Relaxed structures from a DFT study of interstitial O near the interface of amorphous Al2O3 on β-Ga2O3(-201)

They can include metastable forms and reference structures, such as a clean host or a free molecule. Learned potentials proposed many of the starting structures, and made any amorphous part.

A periodic cell (Al48Ga60O163, charge +1, net moment 1 μB), relaxed in HSE06:
271
Lattice="10.5862 0 0 0.3246 10.5813 0 0 0 25.3893" pbc="T T T"
Al 0.47 9.941 0.007
Ga 5.978 8.681 0.099
Ga 3.678 6.66 0.192
Ga 9.886 2.259 0.328
Ga 7.842 0.141 0.409
Ga 1.693 4.237 0.419
O 3.377 4.857 0.814
O 5.449 6.941 0.763
O 7.605 9.081 1.032
O 0.995 2.674 1.075
O 0.4 5.515 1.058
O 8.395 6.117 1.146
O 4.775 9.95 1.103
O 9.602 0.467 1.169
O 3.894 1.907 1.233
O 6.218 4.006 1.15
O 6.661 1.42 1.274
O 2.617 7.685 1.28
O 10.487 8.493 1.307
O 1.858 10.425 1.304
O 8.835 3.363 1.43
Ga 6.463 5.872 1.974
Ga 4.344 3.759 2.063
Ga 3.22 9.276 2.134
Ga 2.092 1.599 2.207
Ga 1.04 7.186 2.223
Ga 8.702 8.024 2.159
Ga 5.085 0.787 2.4
Ga 7.28 2.887 2.468
Ga 9.385 4.944 2.454
Ga 10.848 10.105 2.605
O 4.947 5.309 3.103
O 7.136 7.342 3.114
O 2.775 3.208 3.154
O 9.895 6.716 3.242
O 3.334 0.386 3.289
O 5.518 2.517 3.336
O 7.679 4.621 3.351
O 2.072 6.035 3.417
O 4.29 8.187 3.393
O 1.48 8.831 3.396
O 0.646 1.067 3.468
O 9.262 9.455 3.456
O 6.46 10.257 3.534
O 8.328 1.768 3.633
O 10.532 3.938 3.56
Ga 3.785 6.497 3.908
Ga 6.001 8.512 3.937
Ga 1.668 4.361 4.04
Ga 10.035 2.264 4.091
Ga 7.803 0.1 4.165
Ga 3.207 0.508 5.137
Ga 9.761 6.892 5.107
Ga 5.39 2.641 5.183
Ga 7.583 4.764 5.186
Ga 1.365 8.963 5.228
O 4.906 0.956 5.743
O 9.283 5.215 5.711
O 0.849 7.286 5.731
O 3.058 9.422 5.722
O 7.082 3.083 5.769
O 3.662 6.604 5.836
O 5.875 8.639 5.831
O 4.253 3.839 5.949
O 1.509 4.495 5.917
O 6.437 5.96 5.919
O 8.624 8.066 5.943
O 7.641 0.298 6.04
O 2.094 1.708 5.961
O 9.935 2.387 5.955
O 10.791 10.173 6.004
Ga 6.216 10.256 6.793
Ga 8.27 2.07 6.886
Ga 2.675 3.266 6.939
Ga 4.857 5.429 6.883
Ga 1.897 6.235 6.941
Ga 4.045 8.312 6.927
Ga 0.556 1.127 6.986
Ga 10.328 4.179 6.976
Ga 7.091 7.441 6.96
Ga 9.243 9.576 7.017
O 5.275 7.136 7.949
O 4.671 9.833 7.905
O 9.282 0.791 8.005
O 0.927 2.902 7.979
O 8.773 3.602 7.966
O 3.116 5.02 7.989
O 0.377 5.67 8.005
O 2.51 7.762 7.953
O 7.466 9.166 7.978
O 1.584 0.07 8.218
O 6.708 2.019 8.241
O 3.726 2.224 8.188
O 5.903 4.475 8.201
O 8.134 6.411 8.209
O 10.298 8.527 8.226
O 6.036 0.919 8.366
Ga 3.303 0.503 8.754
Ga 7.63 4.761 8.814
Ga 9.813 6.856 8.808
Ga 1.406 8.974 8.782
Ga 5.103 3.074 8.97
Ga 5.166 7.211 9.829
Ga 9.212 0.894 9.883
Ga 0.808 3.036 9.851
Ga 2.932 5.185 9.865
Ga 7.364 9.303 9.866
O 0.329 1.344 10.381
O 2.523 3.463 10.382
O 4.661 5.534 10.416
O 6.861 7.628 10.399
O 9.055 9.78 10.387
O 3.165 0.627 10.612
O 10.226 4.22 10.631
O 4.018 8.405 10.621
O 1.274 9.09 10.634
O 8.044 2.077 10.663
O 5.275 2.794 10.738
O 7.479 4.861 10.672
O 1.803 6.353 10.674
O 9.673 6.979 10.664
O 6.236 10.505 10.688
Ga 1.362 0.268 11.619
Ga 4.648 9.956 11.636
Ga 6.494 1.497 11.689
Ga 3.524 2.409 11.726
Ga 8.669 3.64 11.668
Ga 0.245 5.756 11.703
Ga 7.889 6.614 11.716
Ga 2.456 7.873 11.679
Ga 10.086 8.726 11.677
Ga 5.686 4.529 11.791
O 1.967 1.805 12.62
O 8.511 8.173 12.64
O 10.702 10.291 12.602
O 4.738 1.17 12.731
O 4.104 3.964 12.704
O 6.315 6.072 12.704
O 2.883 9.609 12.666
O 9.717 2.567 12.833
O 6.93 3.291 12.758
O 1.296 4.667 12.848
O 9.117 5.409 12.773
O 0.681 7.539 12.793
O 7.534 0.431 12.867
O 5.68 8.895 12.851
O 3.461 6.837 12.951
Ga 9.229 0.891 13.37
Ga 0.814 2.996 13.403
Ga 7.363 9.339 13.432
Ga 2.942 5.16 13.488
Ga 5.151 7.267 13.49
Al 2.796 9.729 14.444
Al 4.676 1.199 14.544
Al 6.898 3.369 14.564
Al 9.145 5.489 14.607
Al 0.562 7.641 14.616
O 4.452 10.142 14.942
O 6.303 1.748 15.007
O 1.298 0.244 15.138
O 8.559 3.868 15.074
O 0.195 5.969 15.113
O 9.094 0.975 15.197
O 0.743 2.903 15.222
O 5.674 4.523 15.218
O 2.166 8.234 15.162
O 2.878 5.043 15.286
O 8.017 6.67 15.314
O 5.34 7.361 15.325
O 7.269 9.478 15.266
O 3.529 2.302 15.365
O 9.985 8.754 15.403
Al 6.444 6.064 15.932
Al 1.857 1.703 16.015
Al 7.311 0.668 16.127
Al 4.065 3.889 16.117
Al 9.649 2.726 16.22
Al 5.568 9.044 16.178
Al 10.5 10.351 16.186
Al 8.46 8.29 16.436
Al 1.368 5.154 16.465
Al 2.342 8.31 16.972
O 5.642 0.12 17.057
O 0.116 1.369 17.125
O 7.975 2.26 17.056
O 10.492 4.167 17.187
O 8.722 10.202 17.244
O 1.501 6.785 17.344
O 6.754 8.069 17.343
O 3.953 9.04 17.259
O 2.663 4.176 17.444
O 6.939 5.239 17.397
O 2.608 1.023 17.546
O 1.042 9.458 17.45
O 5.1 3.514 17.673
O 9.311 7.185 17.705
Al 4.095 0.13 17.917
Al 6.981 3.397 18.09
Al 1.083 0.422 18.287
Al 8.215 5.934 18.365
Al 3.822 4.111 18.737
Al 0.327 7.408 18.69
Al 7.791 0.522 18.829
Al 10.219 4.094 18.918
O 8.469 4.245 18.98
Al 6.632 8.256 19.116
O 6.629 1.903 19.163
O 10.699 5.736 19.555
O 2.112 7.899 19.618
O 4.37 0.434 19.663
O 4.178 5.556 19.672
O 7.484 6.791 19.722
O 4.929 8.331 19.714
O 7.548 9.617 19.71
O 9.139 0.672 19.899
O 0.46 2.862 19.858
O 10.31 8.575 19.918
O 1.164 0.166 19.954
O 3.489 2.929 20.004
Al 3.613 7.17 20.12
Al 5.218 2.055 20.275
Al 1.937 3.056 20.814
Al 1.238 9.095 20.836
Al 4.416 9.703 20.79
Al 10.527 1.263 20.9
Al 9.065 9.589 20.86
O 5.812 3.709 20.968
Al 5.033 5.29 21.34
Al 0.326 5.808 21.3
Al 7.99 6.479 21.393
O 1.665 4.647 21.662
O 9.244 5.223 21.84
O 4.095 6.854 21.804
O 2.917 9.416 21.759
O 8.656 8.014 21.912
O 10.604 10.227 21.919
O 5.412 1.464 21.972
O 1.568 1.815 21.95
O 0.912 7.306 21.995
O 6.412 6.23 22.076
O 5.536 9.313 22.087
O 9.493 2.194 22.24
O 8.149 10.515 22.333
Al 6.163 0.057 22.744
Al 5.61 3.126 22.752
O 4.294 4.4 22.766
Al 5.488 7.636 22.814
Al 8.891 3.721 22.894
Al 9.268 0.631 23.203
Al 2.651 4.753 23.155
O 7.195 3.688 23.486
Al 3.11 9.402 23.544
Al 1.739 1.713 23.668
Al 0.983 7.364 23.721
Al 8.631 8.299 23.651
O 6.925 7.967 23.979
O 3.055 0.524 24.097
O 2.058 3.403 24.139
O 2.197 6.122 24.209
O 9.87 7.041 24.231
O 4.271 8.152 24.184
O 1.534 8.943 24.257
O 0.241 1.023 24.356
O 5.275 2.409 24.403
O 9.744 4.13 24.415
O 9.421 9.723 24.405
O 6.199 10.492 24.501
O 8.26 1.667 24.684
Al 4.492 0.966 25.131
Al 6.824 2.869 25.128
Al 9.59 5.655 25.278

A periodic cell (Al48Ga60O163, charge +1, net moment 1 μB), relaxed in HSE06:
271
Lattice="10.5862 0 0 0.3246 10.5813 0 0 0 25.3893" pbc="T T T"
Al 0.467 9.939 0.005
Ga 5.974 8.676 0.1
Ga 3.675 6.654 0.192
Ga 9.879 2.257 0.328
Ga 7.838 0.136 0.408
Ga 1.687 4.236 0.416
O 3.373 4.852 0.812
O 5.446 6.936 0.765
O 7.601 9.075 1.033
O 0.989 2.671 1.07
O 0.397 5.516 1.058
O 4.773 9.942 1.101
O 9.597 0.464 1.168
O 3.89 1.901 1.23
O 6.211 4.002 1.153
O 8.389 6.114 1.152
O 6.656 1.414 1.274
O 2.614 7.68 1.277
O 10.482 8.489 1.308
O 1.855 10.418 1.296
O 8.826 3.362 1.431
Ga 6.452 5.871 1.983
Ga 4.339 3.754 2.062
Ga 3.217 9.269 2.132
Ga 2.088 1.591 2.195
Ga 1.037 7.18 2.22
Ga 8.694 8.02 2.165
Ga 5.081 0.779 2.399
Ga 7.272 2.883 2.469
Ga 9.371 4.944 2.461
Ga 10.843 10.094 2.602
O 2.768 3.202 3.149
O 4.938 5.303 3.106
O 7.126 7.339 3.127
O 9.886 6.715 3.246
O 3.327 0.375 3.28
O 5.511 2.51 3.335
O 7.667 4.612 3.361
O 2.07 6.034 3.416
O 4.287 8.182 3.401
O 1.482 8.825 3.391
O 0.643 1.059 3.452
O 10.527 3.936 3.55
O 9.255 9.448 3.458
O 6.456 10.252 3.537
O 8.322 1.764 3.631
Ga 3.782 6.492 3.919
Ga 1.662 4.359 4.028
Ga 5.994 8.513 3.955
Ga 10.035 2.258 4.069
Ga 7.799 0.096 4.165
Ga 3.188 0.495 5.125
Ga 9.745 6.892 5.111
Ga 5.377 2.629 5.182
Ga 7.569 4.744 5.2
Ga 1.366 8.947 5.223
O 4.884 0.943 5.725
O 9.27 5.213 5.705
O 0.839 7.276 5.73
O 3.056 9.411 5.729
O 7.067 3.061 5.788
O 3.661 6.593 5.845
O 2.062 1.688 5.936
O 9.946 2.384 5.93
O 4.226 3.814 5.948
O 1.498 4.495 5.906
O 6.417 5.93 5.946
O 5.87 8.65 5.855
O 7.645 0.302 6.042
O 8.603 8.056 5.964
O 10.78 10.152 5.978
Ga 6.2 10.298 6.825
Ga 8.312 2.048 6.851
Ga 2.633 3.249 6.913
Ga 4.837 5.389 6.905
Ga 1.894 6.233 6.94
Ga 4.052 8.31 6.935
Ga 0.545 1.1 6.981
Ga 10.326 4.184 6.967
Ga 7.064 7.437 6.965
Ga 9.243 9.572 7.014
O 8.784 3.609 7.941
O 4.68 9.845 7.929
O 9.371 0.77 7.991
O 0.91 2.905 7.969
O 3.111 5.017 7.987
O 0.367 5.672 7.999
O 5.277 7.119 7.96
O 2.512 7.754 7.956
O 7.447 9.247 7.988
O 1.555 0.022 8.207
O 5.958 1.254 8.231
O 3.581 2.192 8.195
O 5.865 4.328 8.191
O 8.083 6.386 8.219
O 10.268 8.498 8.226
O 7.051 1.933 8.389
Ga 3.243 0.46 8.768
Ga 7.584 4.704 8.796
Ga 9.772 6.825 8.803
Ga 1.375 8.935 8.786
Ga 4.999 2.961 8.967
Ga 0.832 3.048 9.84
Ga 5.181 7.233 9.839
Ga 9.253 0.895 9.873
Ga 2.951 5.2 9.864
Ga 7.367 9.341 9.873
O 0.363 1.355 10.38
O 2.546 3.478 10.387
O 4.679 5.553 10.409
O 6.875 7.66 10.399
O 9.067 9.791 10.386
O 3.158 0.629 10.621
O 10.249 4.226 10.632
O 4.026 8.426 10.62
O 1.271 9.087 10.636
O 6.227 10.56 10.643
O 8.104 2.064 10.71
O 5.279 2.791 10.734
O 7.482 4.852 10.659
O 1.817 6.364 10.673
O 9.671 6.975 10.661
Ga 1.373 0.28 11.631
Ga 4.661 9.978 11.633
Ga 6.513 1.512 11.688
Ga 3.535 2.424 11.745
Ga 8.693 3.651 11.671
Ga 0.26 5.763 11.7
Ga 7.904 6.623 11.704
Ga 2.466 7.885 11.68
Ga 10.096 8.735 11.676
Ga 5.706 4.538 11.768
O 1.982 1.817 12.634
O 8.526 8.178 12.641
O 10.709 10.303 12.601
O 4.744 1.173 12.733
O 4.124 3.982 12.701
O 6.33 6.083 12.688
O 2.886 9.615 12.669
O 6.935 3.293 12.752
O 1.314 4.679 12.849
O 9.124 5.409 12.768
O 0.686 7.542 12.792
O 5.698 8.909 12.835
O 7.538 0.432 12.866
O 9.733 2.583 12.851
O 3.476 6.85 12.948
Ga 9.234 0.905 13.364
Ga 0.83 3.011 13.413
Ga 7.379 9.341 13.435
Ga 2.961 5.173 13.488
Ga 5.169 7.279 13.477
Al 2.799 9.73 14.447
Al 4.682 1.198 14.546
Al 6.9 3.373 14.559
Al 9.147 5.49 14.603
Al 0.565 7.641 14.615
O 4.458 10.139 14.94
O 6.309 1.751 15.006
O 1.304 0.248 15.139
O 8.56 3.871 15.074
O 0.198 5.969 15.11
O 9.099 0.978 15.194
O 0.755 2.915 15.232
O 5.678 4.527 15.215
O 2.168 8.235 15.162
O 2.886 5.048 15.285
O 8.022 6.673 15.31
O 5.35 7.367 15.313
O 7.274 9.481 15.267
O 3.536 2.303 15.365
O 9.989 8.756 15.402
Al 6.448 6.067 15.928
Al 1.863 1.707 16.019
Al 7.317 0.672 16.126
Al 4.07 3.892 16.114
Al 9.652 2.729 16.221
Al 5.572 9.045 16.175
Al 10.505 10.354 16.182
Al 8.464 8.293 16.436
Al 1.369 5.15 16.462
Al 2.343 8.309 16.972
O 5.644 0.121 17.055
O 0.119 1.371 17.125
O 7.979 2.261 17.057
O 10.488 4.17 17.189
O 8.724 10.203 17.243
O 1.502 6.783 17.343
O 6.755 8.069 17.34
O 3.955 9.039 17.257
O 2.662 4.171 17.44
O 6.942 5.24 17.393
O 1.045 9.459 17.448
O 2.612 1.023 17.547
O 5.102 3.517 17.672
O 9.312 7.186 17.704
Al 4.098 0.128 17.916
Al 6.982 3.398 18.089
Al 1.085 0.422 18.286
Al 8.216 5.935 18.363
Al 3.82 4.109 18.734
Al 0.328 7.407 18.69
Al 7.791 0.522 18.828
Al 10.216 4.093 18.919
O 8.467 4.245 18.981
Al 6.631 8.255 19.114
O 6.628 1.903 19.161
O 10.697 5.736 19.555
O 2.111 7.898 19.617
O 4.372 0.431 19.663
O 4.175 5.554 19.671
O 7.483 6.791 19.721
O 4.928 8.328 19.712
O 7.548 9.616 19.708
O 9.137 0.671 19.9
O 0.459 2.861 19.858
O 10.309 8.574 19.918
O 1.163 0.165 19.953
O 3.488 2.927 20.002
Al 3.611 7.167 20.119
Al 5.218 2.054 20.274
Al 1.936 3.053 20.813
Al 1.236 9.095 20.835
Al 4.415 9.7 20.789
Al 10.525 1.262 20.9
Al 9.064 9.588 20.86
O 5.81 3.706 20.969
Al 5.031 5.287 21.34
Al 0.324 5.805 21.301
Al 7.989 6.477 21.391
O 1.664 4.644 21.66
O 9.242 5.221 21.841
O 4.093 6.851 21.803
O 2.915 9.413 21.758
O 1.565 1.813 21.949
O 8.653 8.012 21.912
O 10.602 10.225 21.919
O 5.411 1.462 21.971
O 0.909 7.302 21.995
O 6.41 6.228 22.074
O 5.535 9.31 22.086
O 9.49 2.193 22.241
O 8.146 10.514 22.331
Al 6.161 0.054 22.743
Al 5.608 3.123 22.752
O 4.292 4.398 22.765
Al 5.486 7.633 22.814
Al 8.888 3.72 22.895
Al 9.265 0.629 23.203
Al 2.649 4.749 23.154
O 7.192 3.686 23.487
Al 3.107 9.398 23.543
Al 1.736 1.71 23.667
Al 0.979 7.36 23.722
Al 8.628 8.295 23.651
O 6.922 7.962 23.979
O 3.052 0.52 24.095
O 2.055 3.399 24.137
O 2.193 6.118 24.209
O 9.865 7.037 24.233
O 4.269 8.147 24.183
O 1.53 8.939 24.255
O 0.237 1.02 24.354
O 5.272 2.406 24.403
O 9.74 4.128 24.418
O 9.417 9.72 24.404
O 6.197 10.489 24.5
O 8.256 1.664 24.685
Al 4.489 0.962 25.129
Al 6.82 2.866 25.13
Al 9.584 5.653 25.282

A periodic cell (Al48Ga60O163), relaxed in HSE06:
271
Lattice="10.5862 0 0 0.3246 10.5813 0 0 0 25.3893" pbc="T T T"
Al 0.463 9.923 0.006
Ga 5.971 8.669 0.104
Ga 3.684 6.636 0.198
Ga 9.876 2.238 0.334
Ga 7.832 0.133 0.401
Ga 1.691 4.219 0.423
O 3.378 4.836 0.801
O 5.453 6.924 0.758
O 0.408 5.503 1.043
O 7.611 9.062 1.004
O 0.988 2.652 1.055
O 6.206 4.003 1.143
O 8.4 6.123 1.143
O 4.766 9.933 1.081
O 9.595 0.452 1.155
O 6.651 1.421 1.238
O 3.881 1.889 1.217
O 2.621 7.669 1.262
O 10.499 8.476 1.282
O 1.851 10.407 1.287
O 8.813 3.376 1.387
Ga 6.455 5.87 2.002
Ga 4.341 3.744 2.068
Ga 8.698 8.005 2.148
Ga 3.22 9.253 2.136
Ga 2.082 1.579 2.197
Ga 1.05 7.164 2.213
Ga 5.067 0.776 2.393
Ga 7.265 2.892 2.459
Ga 9.379 4.936 2.455
Ga 10.856 10.083 2.598
O 2.765 3.191 3.136
O 4.94 5.294 3.105
O 7.125 7.347 3.124
O 9.909 6.705 3.225
O 3.313 0.359 3.264
O 5.499 2.507 3.307
O 7.67 4.631 3.334
O 0.637 1.055 3.444
O 2.085 6.01 3.41
O 4.296 8.161 3.4
O 1.506 8.803 3.368
O 9.266 9.423 3.412
O 8.335 1.742 3.542
O 10.538 3.912 3.521
O 6.458 10.227 3.466
Ga 3.792 6.474 3.949
Ga 1.667 4.339 4.048
Ga 5.993 8.514 3.993
Ga 7.799 0.081 4.091
Ga 10.016 2.248 4.083
Ga 3.201 0.488 5.119
Ga 9.779 6.867 5.093
Ga 5.38 2.618 5.174
Ga 7.582 4.754 5.192
Ga 1.427 8.899 5.205
O 4.899 0.917 5.646
O 7.091 3.054 5.656
O 9.3 5.193 5.652
O 0.875 7.241 5.712
O 3.096 9.398 5.723
O 7.706 0.21 5.924
O 9.911 2.36 5.923
O 1.519 4.457 5.917
O 3.689 6.573 5.858
O 8.627 8.008 5.945
O 5.883 8.674 5.88
O 10.841 10.109 5.908
O 2.102 1.688 5.963
O 4.249 3.806 5.962
O 6.436 5.926 5.967
Ga 0.529 1.095 6.9
Ga 8.116 2.008 6.913
Ga 10.323 4.133 6.92
Ga 1.919 6.208 6.944
Ga 4.116 8.324 6.929
Ga 9.263 9.554 6.903
Ga 6.256 10.442 6.908
Ga 2.702 3.225 6.993
Ga 4.883 5.342 6.96
Ga 7.073 7.457 6.975
O 9.375 0.709 7.837
O 6.504 1.436 7.828
O 8.727 3.613 7.822
O 2.537 7.763 7.938
O 0.914 2.891 7.979
O 3.117 5.008 7.985
O 0.356 5.652 7.98
O 5.285 7.105 7.973
O 7.464 9.225 7.971
O 4.716 9.877 7.956
O 1.543 0.049 8.204
O 3.75 2.177 8.236
O 5.922 4.282 8.24
O 8.09 6.389 8.242
O 10.278 8.516 8.207
Ga 3.243 0.493 8.751
Ga 5.464 2.59 8.805
Ga 7.624 4.691 8.819
Ga 9.784 6.839 8.779
Ga 1.396 8.94 8.754
Ga 9.315 0.786 9.665
O 8.029 2.132 9.72
Ga 0.741 3.067 9.838
Ga 5.17 7.243 9.838
Ga 7.322 9.406 9.831
Ga 2.981 5.145 9.853
O 0.286 1.367 10.395
O 2.451 3.476 10.392
O 4.668 5.583 10.431
O 6.848 7.722 10.404
O 9.021 9.829 10.402
O 3.113 0.632 10.624
O 3.996 8.427 10.616
O 1.245 9.095 10.62
O 5.85 0.011 10.651
O 5.299 2.756 10.681
O 10.184 4.243 10.674
O 7.478 4.886 10.697
O 1.829 6.341 10.661
O 9.665 6.995 10.658
O 8.028 2.122 11.134
Ga 1.334 0.291 11.625
Ga 3.494 2.434 11.646
Ga 4.613 9.964 11.615
Ga 5.685 4.542 11.735
Ga 0.265 5.783 11.677
Ga 7.86 6.67 11.682
Ga 2.44 7.878 11.661
Ga 10.069 8.75 11.661
Ga 6.348 1.515 11.819
Ga 8.664 3.795 11.858
O 1.956 1.827 12.621
O 4.082 3.981 12.646
O 8.503 8.198 12.644
O 10.671 10.316 12.608
O 6.296 6.119 12.676
O 2.853 9.62 12.666
O 4.676 1.198 12.766
O 9.095 5.463 12.816
O 0.667 7.554 12.783
O 7.462 0.449 12.949
O 6.857 3.397 12.864
O 1.276 4.701 12.869
O 5.652 8.931 12.853
O 9.708 2.632 12.951
O 3.439 6.862 12.961
Ga 9.186 0.928 13.347
Ga 0.833 3.019 13.43
Ga 7.343 9.335 13.449
Ga 2.944 5.17 13.469
Ga 5.135 7.288 13.478
Al 2.771 9.749 14.439
Al 4.639 1.23 14.574
Al 6.842 3.431 14.637
Al 9.112 5.524 14.646
Al 0.542 7.658 14.602
O 4.42 10.17 14.96
O 1.278 0.266 15.144
O 6.259 1.791 15.054
O 8.519 3.911 15.129
O 10.753 5.997 15.13
O 9.069 0.992 15.198
O 2.14 8.256 15.16
O 0.743 2.938 15.255
O 5.621 4.587 15.275
O 2.848 5.055 15.275
O 7.985 6.707 15.341
O 5.307 7.4 15.32
O 7.24 9.488 15.285
O 3.501 2.331 15.392
O 9.965 8.77 15.399
Al 1.835 1.721 16.034
Al 6.408 6.131 15.988
Al 7.296 0.684 16.125
Al 4.035 3.925 16.133
Al 9.628 2.743 16.225
Al 5.538 9.067 16.178
Al 10.485 10.369 16.169
Al 8.443 8.309 16.441
Al 1.345 5.166 16.457
Al 2.316 8.323 16.966
O 5.618 0.122 17.074
O 0.093 1.381 17.13
O 7.96 2.265 17.076
O 10.472 4.185 17.199
O 8.698 10.205 17.244
O 1.485 6.797 17.346
O 6.718 8.052 17.343
O 3.924 9.051 17.266
O 6.923 5.251 17.42
O 1.017 9.469 17.447
O 2.653 4.21 17.453
O 2.582 1.033 17.56
O 5.085 3.516 17.694
O 9.293 7.198 17.713
Al 4.068 0.136 17.926
Al 6.963 3.404 18.109
Al 1.052 0.427 18.291
Al 8.209 5.939 18.378
Al 3.808 4.119 18.748
Al 0.315 7.415 18.693
Al 7.778 0.528 18.827
Al 10.206 4.099 18.927
O 8.456 4.249 18.995
Al 6.614 8.259 19.119
O 6.617 1.904 19.174
O 10.684 5.743 19.559
O 2.095 7.9 19.623
O 4.351 0.44 19.67
O 4.166 5.565 19.677
O 7.472 6.8 19.729
O 4.912 8.337 19.712
O 7.536 9.619 19.704
O 9.133 0.673 19.888
O 0.45 2.863 19.858
O 10.296 8.578 19.921
O 1.154 0.165 19.956
O 3.472 2.935 20.01
Al 3.597 7.176 20.125
Al 5.202 2.059 20.277
Al 1.922 3.056 20.82
Al 1.223 9.096 20.843
Al 4.404 9.707 20.794
Al 10.515 1.261 20.903
Al 9.052 9.593 20.862
O 5.799 3.712 20.965
Al 5.022 5.293 21.343
Al 0.313 5.81 21.305
Al 7.98 6.483 21.398
O 1.652 4.648 21.663
O 9.23 5.224 21.834
O 4.087 6.858 21.804
O 2.908 9.413 21.76
O 8.645 8.017 21.917
O 10.592 10.227 21.914
O 5.399 1.465 21.968
O 1.557 1.812 21.95
O 0.901 7.307 21.995
O 6.401 6.229 22.076
O 5.535 9.312 22.079
O 9.485 2.194 22.23
O 8.14 10.53 22.314
Al 6.157 0.059 22.738
Al 5.602 3.125 22.755
O 4.284 4.4 22.764
Al 5.481 7.638 22.817
Al 8.883 3.718 22.892
Al 9.257 0.631 23.206
Al 2.642 4.746 23.158
O 7.188 3.682 23.483
Al 3.106 9.394 23.547
Al 1.732 1.704 23.669
Al 0.979 7.356 23.725
Al 8.625 8.283 23.661
O 6.917 7.958 23.974
O 3.053 0.517 24.086
O 2.055 3.393 24.134
O 2.196 6.119 24.2
O 9.865 7.028 24.226
O 4.27 8.146 24.178
O 1.528 8.936 24.246
O 0.234 1.011 24.345
O 5.269 2.403 24.396
O 9.748 4.135 24.393
O 9.415 9.714 24.388
O 6.197 10.486 24.488
O 8.261 1.655 24.664
Al 4.491 0.955 25.127
Al 6.818 2.857 25.136
Al 9.588 5.642 25.279
